cubic LiMg6InO8 (#225) by r2SCAN meta-GGA -> volume per atom 9.7 Å3/atom